| crystal | symmetry | system | theory | remark | result |
|---|---|---|---|---|---|
| PtSi (101) | Pnma, no. 62 | outer planes as cut: Pt/Pt/Pt2/Si at depths of 0.0/0.1/1.6/1.8 Å, axes: 5.7 × 3.6 × 6.0 Å | RPBE//rev-vdW-DF2 | not checked against measurements | surface energy (at mid-range chemical potentials) 2.21 J/m2 |
| decomposition of surface-bound CH2OH to surface-bound CHOH and hydrogen adatom on Pt(111) | - | - | RPBE//rev-vdW-DF2 | not checked against measurements | reaction energy (each species adsorbed separately) -0.10 eV |
| a-SiO2 with a low mass density | - | one triplet O2 molecule, at the bottleneck in one periodic cell, closest contact 3.04 Å between O of the gas and O of the glass, opening centred 3.41 Å from the nearest atom of the undisturbed structure | transition-state theory on r2SCAN+rVV10 | not checked against measurements; the glass is a bond-switching model; the search can miss sites where the gas takes an electron or reacts; the top is approximate, as no saddle converged; uncertain by an order of magnitude or more; a real film may be far more permeable | log10 of the permeability in mol/(m s Pa) (that cell's, dilute gas, 25 °C) -10.6; log10 of the permeability in mol/(m s Pa) (that cell's, dilute gas, 200 °C) -11.3; log10 of the permeability in mol/(m s Pa) (that cell's, dilute gas, 400 °C) -11.6; log10 of the permeability in mol/(m s Pa) (that cell's, dilute gas, 900 °C) -11.7 |
| dissociation of gaseous SiH3(OH) into SiH3 and OH | - | - | ωB97M-V//ωB97X-D3(BJ) | not checked against measurements | bond dissociation energy at 0 K 5.26 eV |
| amorphous indium gallium zinc oxide with an atomic ratio of In:Ga:Zn = 1:2:1 | - | O atom (neighbours Ga at 1.83 Å (which has 5 O), Zn at 1.86 Å (4 O), Zn at 2.00 Å (5 O)), defect-free quenched configuration #4, spectral broadening 1 eV, measured ZnO peak used as the energy calibration standard | r2SCAN with half a core hole | such values missed their lab check; a learned potential made the glass | onset of the O K-edge absorption (where the cross-section reaches 0.25 Mb) 532.27 eV; centroid of the O K-edge absorption (over 528 to 548 eV) 538.98 eV; peak energy of the O K-edge absorption (1st of 2 peaks) 536.2 eV; peak energy of the O K-edge absorption (2nd of 2 peaks) 541.4 eV |
| N2 adsorbed on F-precovered Ru(0001) with 11.8 F atoms per nm² | - | 1.02 nm² of surface per periodic cell | RPBE//rev-vdW-DF2 | the same calculation in rev-vdW-DF2 missed its lab check on clean surfaces | adsorption energy (negative if bound) 0.18 eV; change in adsorption energy from the clean surface (positive if weaker) 0.48 eV |
| amorphous indium gallium zinc oxide with an atomic ratio of In:Ga:Zn = 1:1:4 | - | In atom (neighbours O at 2.07, 2.13, 2.17, 2.26, 2.34 and 2.35 Å; nearest metal Ga at 2.96 Å; 4.66 Å from the defect) at an O vacancy (charge +1; the missing O was bonded to 4 Zn; nearest metals Zn at 1.8 Å, Zn at 1.9 Å, Zn at 2.0 Å, Zn at 3.0 Å and Zn at 3.3 Å) | LAK on r2SCAN geometries | not checked against measurements; a learned potential made the glass; it may ionize in a larger cell; the isotropic part lacks core polarization; this form is never the stable one in HSE06 | isotropic ¹¹⁵In hyperfine coupling 116 MHz; principal ¹¹⁵In hyperfine value (smallest in size) 115 MHz; principal ¹¹⁵In hyperfine value (middle in size) 115 MHz; principal ¹¹⁵In hyperfine value (largest in size) 119 MHz |
| adsorbed rhodium cluster of 3 atoms on single-layer MoSe2 | - | lowest-energy isomer identified, without surface reaction | PBEsol | the same calculation in r2SCAN+rVV10 missed its lab check; rests on an intact structure that is metastable against reacting with the surface | binding energy per atom against isolated adatoms (positive if bound) 0.50 eV; energy to detach one atom as an isolated adatom 0.90 eV; energy per atom relative to the bulk metal 2.64 eV; binding energy per atom against free atoms (positive if bound) 4.04 eV |
| amorphous InGaZnO4 (cooled at 270 K/ps) | - | In atom (neighbours O at 2.09, 2.12, 2.12, 2.22, 2.22 and 2.34 Å; nearest metal Ga at 3.13 Å; 4.75 Å from the defect) at an O vacancy (charge +1; the missing O was bonded to 1 In, 1 Ga and 1 Zn; nearest metals Zn at 1.7 Å, Ga at 2.1 Å, In at 2.5 Å, Ga at 3.2 Å and Ga at 3.5 Å) | LAK on r2SCAN geometries | not checked against measurements; a learned potential made the glass; the isotropic part lacks core polarization; this form is never the stable one in HSE06 | isotropic ¹¹⁵In hyperfine coupling 59.9 MHz; principal ¹¹⁵In hyperfine value (smallest in size) 56.2 MHz; principal ¹¹⁵In hyperfine value (middle in size) 56.7 MHz; principal ¹¹⁵In hyperfine value (largest in size) 66.8 MHz |
| reaction HNiPr2(g) + e⁻ → CH3CHNHCH(CH3)2(g) + CH3⁺(g) + 2e⁻ | - | parent molecule: diisopropylamine | r2SCAN-D4//ωB97X-D3(BJ) | - | thermochemical threshold energy at 0 K 13.17 eV |
| holes self-trapped as a peroxide in the +2 charge state in amorphous gallium zinc oxide (Ga:Zn atomic ratio 1:2) | - | charge +2, as a peroxide ion, with O bonded to Zn at 2.03 Å, Zn at 2.04 Å, Zn at 2.19 Å, and O bonded to Zn at 2.03 Å, Zn at 2.04 Å | r2SCAN | a learned potential made the glass; the holes would rather be in the valence band | O-O bond length 1.515 Å; highest harmonic wavenumber of the defect's atoms, with the host held 787 cm-1; mean Bader charge of that O -0.69 e |
| reaction CH2NH* → CH2* + NH* on C49-TiSi2(021) | - | - | non-spin-polarized r2SCAN+rVV10//rev-vdW-DF2 | the same calculation in rev-vdW-DF2 missed its lab check; these minima needn't be the lowest | forward barrier from the local minimum just before the transition state 0.265 eV; reverse barrier from the local minimum just after the transition state 1.394 eV |
| the gas-phase reaction AlMe2(NHMe) → AlMe2 + NHMe | - | - | ωB97M(2)//PBE0-D3(BJ) | not checked against measurements | bond dissociation enthalpy at 298 K 430.7 kJ/mol |
| Ge | Fd-3m, no. 227 | germanium recoil atom, PKA coordinated by 4 Ge, 144-atom supercell, 0 K, recoil direction [0.69 1 -0.38], 54° from the direction to a bonded neighbor, impact parameter 1.3 Å with the Ge atom 4.5 Å ahead, single trajectory, PKA energy 27.1 eV | HSE06 on r2SCAN geometries | not checked against measurements; may depend on the cell's size, as an interstitial ended nearer an image of its vacancy | energy stored in the relaxed damage 6.42 eV |
| wurtzite AlN with Lu on 33.3% of the cation sites | - | stress-free, one quasi-random Al32Lu16N48 cell, lowest unconstrained path found for polarization reversal in 48 formula units | HSE06 on r2SCAN+rVV10 geometries | - | calculated band gap (at the transition state) 3.97 eV |
| double N substitution at adjacent upper and lower S sites of an isolated 2H-MoS2 monolayer | - | - | r2SCAN+rVV10 | - | most stable charge with Fermi level in mid gap 0.00 e |